With DFT (PBEsol), we obtain for GaAl3As4 (gallium aluminum arsenide) (Amm2) (remark: doubtful) a zero-frequency electronic refractive index (directional average) of 3.239. As measured, Al0.75Ga0.25As (alloy, F-43m) has a refractive index of 3.08 (film, at 1310 nm, m-line grating coupling).